Calculated properties

CoPtSe4 (P2/m) by SG4 → density of states N(E) averaged over approximately E_F ± 0.2 eV 0.348 states/eV per atom
Ag-Cu compound AgCu7 (P4/mmm) by rVV10+SOC → density of states N(E) averaged over approximately E_F ± 0.2 eV 0.297 states/eV per atom
Sc3La2P4As (Imm2) by hybrid DFT (HSE06) → density of states N(E) averaged over approximately E_F ± 0.2 eV 0.058 states/eV per atom
titanium telluride TiTe2 (P63mc) by DFT-LDA → density of states N(E) averaged over approximately E_F ± 0.2 eV 0.515 states/eV per atom
lanthanum rhodium phosphide LaRhP (I41md), -2.4% uniaxial strain along [110] by MN12-L → density of states N(E) averaged over approximately E_F ± 0.2 eV 0.479 states/eV per atom
La-Sn compound La3Sn (I4/mmm) by hybrid DFT (HSE06) → density of states N(E) averaged over approximately E_F ± 0.2 eV 1.009 states/eV per atom, average v_F 4.284 10⁵ m/s
La-Pd-Cu compound La2PdCu (P4/mmm) by MGGAC → density of states N(E) averaged over approximately E_F ± 0.2 eV 1.040 states/eV per atom, average v_F 3.759 10⁵ m/s
Ir-Ni-Cu compound IrNiCu (P3m1), on the lattice of CoNiCu by DFT (r2SCAN) → density of states N(E) averaged over approximately E_F ± 0.2 eV 0.746 states/eV per atom, average v_F 4.035 10⁵ m/s, degree of spin polarisation around E_F -16.59 %, largest local magnetic moment (spin contribution) 0.661 Bohr magnetons